Computed values

crystal  symmetry  system  functional  remark  result
TiRu2  Fd-3m  -  PBEsol  -  V/N 14.9 A^3/atom
Nb2Ti3Ir  R-3m  -  r2SCAN  -  density of states within about 0.2 eV of the Fermi energy 0.926 states/eV per atom
Rb3K2AgSb2  R-3m  -  revPBE0  -  B0 14 GPa
Ag2SiS3  Cc  -  HISS  -  V/N 21.3 A^3/atom
K3SbTe3  R3m  -  AM05  doubtful  average ε∞ 5.580; directionally averaged long-wavelength refractive index 2.362
ZrFe4Pd  F-43m  -  EAM (force field)  -  frequency of the lowest Γ-point optical mode (negative values denote imaginary frequencies) 137.5 cm-1
Sc3Zn2Al  P-3m1  -  PET-MAD-S 1.6 (machine-learned potential)  -  V/N 18.8 A^3/atom
Sc3Y2Al2N7  R-3m  -  HSE06  -  formation energy from the elements -1.65 eV per atom
TaNb2Os3Rh6  C2/m  -  PET-OMAD-S (machine-learned potential)  -  formation energy from the elements -0.38 eV per atom
TaCoGe  P4/nmm  -0.75% uniaxial deformation along [001]  r2SCAN  -  mean ε_trans 0.262 %
Mg2ZnS3  P6_3/mcm  -  HSEsol  -  calculated lowest direct bandgap 3.188 eV
Ca2AlNbO6  I4/m  keeping the Sr2AlNbO6 lattice  DD-r2SCANH+SOC  -  calculated lowest direct bandgap 5.726 eV